{"formula": "LiNbO3-type lithium tantalate", "experiment": "band gap 4.7 eV", "xc": "HSE06", "calculated Eg [eV]": 5.4}
{"formula": "Cu3AsTe4", "sg": "I-42m, tetragonal", "xc": "r2SCAN+rVV10", "modulus of elasticity in shear [GPa]": 22.1, "Young's modulus E [GPa]": 59}
{"formula": "AlB2-type BaGa2", "case": "compare: elements", "xc": "LDA", "DFT-LDA atomic volume [Å³ per atom]": 26.68, "formation energy in the local density approximation [eV/atom]": -0.506}
{"formula": "Ca2MnPt2", "sg": "Immm, orthorhombic", "xc": "r2SCAN", "modulus of elasticity in shear [GPa]": 37, "Young's modulus E [GPa]": 95}
{"formula": "Cd2Zn2TeS3", "sg": "C2, monoclinic", "xc": "r2SCAN+rVV10", "bulk modulus [GPa]": 64}
{"formula": "ThMoSi2", "sg": "Cmcm, orthorhombic", "xc": "r2SCAN", "E_f [eV/atom]": -0.5}
{"formula": "Ag4ZrSe4", "sg": "I-42m, tetragonal", "xc": "r2SCAN", "E_f [eV/atom]": -0.6}
{"formula": "Mg4Te3Se", "sg": "Pmn21", "xc": "r2SCAN", "E_f [eV/atom]": -1.2}
{"formula": "(11-23)-oriented Ho2Fe3Al surface", "sg": "R-3m, rhombohedral", "xc": "r2SCAN", "E_vac − EF [eV]": 3.5}
{"formula": "Sc4Hf3O12", "sg": "P-1, triclinic", "xc": "r2SCAN", "magnetization M [μB per atom]": 0.0}
{"formula": "(102)-oriented chalcopyrite silver aluminum telluride surface", "xc": "r2SCAN", "surface energy γ [J m-2]": 0.4}
{"formula": "(2-11)-oriented Mn5Ge surface", "sg": "P-1, triclinic", "xc": "r2SCAN", "E_vac − EF [eV]": 4.0}
{"formula": "V3W2", "sg": "P4_2/mnm, tetragonal", "xc": "r2SCAN", "atomic volume [Å³ per atom]": 14}
{"formula": "CuAlTeS", "sg": "I2_12_12_1, orthorhombic", "xc": "r2SCAN+rVV10", "calculated density [g/cm³]": 4.65, "energy relative to the most stable decomposition products [meV atom⁻¹]": 70, "cohesive energy (E_coh) [eV/atom]": 3.98}
{"formula": "(110)-oriented ScNi2 surface", "sg": "Fd-3m, cubic", "case": "spin polarization neglected", "xc": "r2SCAN", "surface energy γ [J m-2]": 2.1}
{"formula": "SrMnF5", "sg": "C2/c, monoclinic", "xc": "r2SCAN+U", "calculated Eg [eV]": 2.2}
{"formula": "(100)-oriented Sr2Mg3H10 surface", "sg": "C2/m, monoclinic", "case": "same orientation, cut at a different position", "xc": "r2SCAN", "surface energy γ [J m-2]": 0.7}
{"formula": "β-ferric molybdate", "xc": "r2SCAN+U", "calculated density [g/cm³]": 3.49, "energy relative to the most stable decomposition products [meV atom⁻¹]": -12}
{"formula": "lead fluorosilicate (PbSiF6)", "sg": "R-3m, rhombohedral", "xc": "the RPA on formation and cohesion (on r2SCAN's orbitals)", "cohesive energy E_coh from ACFDT-RPA [eV/atom]": 4.55, "formation energy in the random phase approximation [eV/atom]": -3.07}
{"formula": "stannite Cu2CdSiTe4", "xc": "r2SCAN", "E_f [eV/atom]": -0.2}
{"formula": "Li2W2O7", "sg": "P-1", "xc": "r2SCAN+U", "bulk modulus [GPa]": 64}
{"formula": "MgAl2Ge2", "sg": "P-3m1", "xc": "r2SCAN", "atomic volume [Å³ per atom]": 20}
{"formula": "BaLaSn", "sg": "I4/mmm", "xc": "r2SCAN", "magnetization M [μB per atom]": 0.0}
{"formula": "Li3LaS3", "sg": "R-3, rhombohedral", "xc": "HSE06", "calculated minimum direct energy gap [eV]": 4.08, "calculated SOC-corrected band gap [eV]": 3.91}